DFT results

According to HSE06, the Ca_Ba defect (4-fold site) in tetragonal Mg4SrBa5 [#123] (1 in 20) has a density of states within about 0.4 eV of the Fermi level of 0.864 states/eV per atom.
At the r²SCAN+rVV10 level, a neutral Cu-on-Al antisite in Ni3CuAl4 [Im-3m] (32-atom cell) shows a density of states within about 0.4 eV of the Fermi level of 0.361 states/eV per atom.
At the optB88-vdW level, the As_Te defect (site 5 of 7) in monoclinic Zr3HfSeTe7 [#6] (1 in 14) shows a density of states within about 0.4 eV of the Fermi level of 0.278 states/eV per atom.
According to r2SCAN, TaNbZn2 [P4mm] has a density of states within about 0.4 eV of the Fermi level of 0.779 states/eV per atom and an energy of mixing from TaZn and NbZn in the P4/nmm structure of 1.124 meV/atom.
According to HSEsol, tetragonal GaZnAu2Sr [#119] has a density of states within about 0.4 eV of the Fermi level of 0.406 states/eV per atom.
According to optB88-vdW, monoclinic Al3Ni3PtCo [#6] has a density of states within about 0.4 eV of the Fermi level of 0.607 states/eV per atom.
According to MS-PBEl, the Se_S defect (next to 1 Mo and 2 Re) in orthorhombic ReMo2NbS8 [#25] (1 in 16) (remark: doubtful: the cells may differ in a second way, such as a distortion that only some of them made, so their differences needn't come from the stated change) has a density of states within about 0.4 eV of the Fermi level of 0.350 states/eV per atom.
At the r²SCAN+rVV10 level, tetragonal Ni12Zr [#139] shows a density of states within about 0.4 eV of the Fermi level of 1.220 states/eV per atom, a spin polarisation near the Fermi level of -64.19 % and a largest spin moment on one atom of 0.607 μB.
At the SCAN+rVV10 level, tetragonal Sn2Cu2AgNi3 [#115] shows a density of states within about 0.4 eV of the Fermi level of 0.504 states/eV per atom.
According to HSE06, the Ba_i (q = 0) defect in tetragonal Mg4BaGe3 [#123] (32-atom cell) has a density of states within about 0.4 eV of the Fermi level of 0.143 states/eV per atom.
At the PBEsol level, Ir7Cu [Fm-3m] shows a density of states within about 0.4 eV of the Fermi level of 1.185 states/eV per atom.
At the HISS level, rhombohedral RhIr [#166] shows a density of states within about 0.4 eV of the Fermi level of 0.714 states/eV per atom.
According to LDA, trigonal Sn4In2CuAu [#156] has a density of states within about 0.4 eV of the Fermi level of 0.462 states/eV per atom.
At the TM level, the Mn_Fe defect in AlFe2B2 MAB phase (1 in 10) shows a density of states within about 0.4 eV of the Fermi level of 0.366 states/eV per atom, a spin polarisation near the Fermi level of 11.09 %, a net spin moment of the cell of 12.55 μB and a largest spin moment on one atom of 1.331 μB.
According to r2SCAN, Rh substituting for Si in Mn3Si [Fm-3m] (25% Rh) (remark: doubtful: the cells may be in different spin or electronic states, so their differences needn't come from the stated change) has a density of states within about 0.4 eV of the Fermi level of 0.447 states/eV per atom, a spin polarisation near the Fermi level of 53.57 %, a net spin moment of the cell of 27.04 μB and a largest spin moment on one atom of 3.363 μB.
At the PBEsol level, orthorhombic In4CuAg [#66] shows a density of states within about 0.4 eV of the Fermi level of 0.350 states/eV per atom.